Compound & Case & Theory & Remark & Partial charge of the reacting W atom at the transition state from Bader analysis [e] & Partial charge of the reacting Ta atom at the transition state from Bader analysis [e] & Partial charge of the reacting N atom at the transition state from Bader analysis [e] \\
\hline
clean W(110) surface & reaction Ta(NMe2)5 → Ta(NMe2)4* + NMe2* (Ta(NMe2)5 = pentakis(dimethylamido)tantalum) at a full inhibitor layer of (dimethylamino)trimethylsilane (bound by SiMe3(NMe2) → SiC5H14N* + ½ H2; 2.0 per nm²), 1.48 nm² cell & r2SCAN+rVV10 & the inhibitors move aside, over an unknown barrier & 0.29 & 2.50 & -1.18 \\